DFT results

TASK run on near-interface carbon interstitial in SiO2/4H-SiC(11-20), 4.7 Å deep in a-SiO2 from interface 1, coordination 2 O + 1 Si (q = +2), 1 O + 2 Si (q = -2) (remark: one site in one model; includes a wider rearrangement of the stack; not converged with the cell's size; the same calculation in HSE06 missed its lab check) finished: defect level (+2/0) above EV of 4H-SiC = 1.03 eV